Calculated properties

tetragonal Ag2SrSiS4 (I-42m, no. 121) by an optimally tuned hybrid (PBE-based, with a spin-orbit correction) -> calculated difference between the minimum direct gap and the fundamental gap with the optimally tuned hybrid functional 0.59 eV
Tl2HgO2 (C2/m) by an optimally tuned hybrid (PBE-based, with a spin-orbit correction) -> calculated difference between the minimum direct gap and the fundamental gap with the optimally tuned hybrid functional 0.42 eV
monoclinic NaHSO4 (P21/c, no. 14) by an optimally tuned hybrid (PBE-based) -> calculated difference between the minimum direct gap and the fundamental gap with the optimally tuned hybrid functional 0.00 eV, tuned short-range exact-exchange mixing parameter 40.0 %, Wannier spread Ω of the orbital used for tuning 2.06 Å²
cubic Cs2PbF6 (Fm-3m, no. 225) by an optimally tuned hybrid (PBE-based, with a spin-orbit correction) -> calculated difference between the minimum direct gap and the fundamental gap with the optimally tuned hybrid functional 0.00 eV
tetragonal CaBe(CO3)2 (I-42d, no. 122) by an optimally tuned hybrid (PBE-based) -> calculated difference between the minimum direct gap and the fundamental gap with the optimally tuned hybrid functional 0.10 eV, tuned short-range exact-exchange mixing parameter 43.7 %, Wannier spread Ω of the orbital used for tuning 3.42 Å²
YScO3 (Pnma) by an optimally tuned hybrid (PBE-based, with a spin-orbit correction) -> calculated difference between the minimum direct gap and the fundamental gap with the optimally tuned hybrid functional 0.00 eV
Ba2TiPoO6 (R-3) by an optimally tuned hybrid (PBE-based, with a spin-orbit correction) -> calculated difference between the minimum direct gap and the fundamental gap with the optimally tuned hybrid functional 0.00 eV
K2MgF4 (I4/mmm) by an optimally tuned hybrid (PBE-based) -> calculated difference between the minimum direct gap and the fundamental gap with the optimally tuned hybrid functional 0.16 eV, tuned short-range exact-exchange mixing parameter 46.2 %, Wannier spread Ω of the orbital used for tuning 0.68 Å²
tetragonal KCuMoS4 (I-4, no. 82) by an optimally tuned hybrid (PBE-based, with a spin-orbit correction) -> calculated difference between the minimum direct gap and the fundamental gap with the optimally tuned hybrid functional 0.56 eV
orthorhombic Hf2TiN4 (Imma, no. 74) by an optimally tuned hybrid (PBE-based, with a spin-orbit correction) -> calculated difference between the minimum direct gap and the fundamental gap with the optimally tuned hybrid functional 0.18 eV
monoclinic BaCd(SO4)2 (C2, no. 5) by an optimally tuned hybrid (PBE-based, with a spin-orbit correction) -> calculated difference between the minimum direct gap and the fundamental gap with the optimally tuned hybrid functional 0.17 eV
monoclinic Hg3Ga4Se9 (C2, no. 5) by an optimally tuned hybrid (PBE-based, with a spin-orbit correction) -> calculated difference between the minimum direct gap and the fundamental gap with the optimally tuned hybrid functional 0.00 eV
cubic Tl2AgGaF6 (Fm-3m, no. 225) by an optimally tuned hybrid (PBE-based, with a spin-orbit correction) -> calculated difference between the minimum direct gap and the fundamental gap with the optimally tuned hybrid functional 0.00 eV
olivine Mg2SiO4 by an optimally tuned hybrid (PBE-based) -> calculated difference between the minimum direct gap and the fundamental gap with the optimally tuned hybrid functional 0.00 eV, tuned short-range exact-exchange mixing parameter 36.8 %, Wannier spread Ω of the orbital used for tuning 0.84 Å²
tetragonal CsYW2O8 (P4/nnc, no. 126) by an optimally tuned hybrid (PBE-based, with a spin-orbit correction) -> calculated difference between the minimum direct gap and the fundamental gap with the optimally tuned hybrid functional 0.04 eV
K2ZnS2 (Ibam) by an optimally tuned hybrid (PBE-based, with a spin-orbit correction) -> calculated difference between the minimum direct gap and the fundamental gap with the optimally tuned hybrid functional 0.00 eV
orthorhombic TlAgTe (Pnma, no. 62) by an optimally tuned hybrid (PBE-based, with a spin-orbit correction) -> calculated difference between the minimum direct gap and the fundamental gap with the optimally tuned hybrid functional 0.14 eV
monoclinic CaSbO2Cl (P21/m, no. 11) by an optimally tuned hybrid (PBE-based, with a spin-orbit correction) -> calculated difference between the minimum direct gap and the fundamental gap with the optimally tuned hybrid functional 0.50 eV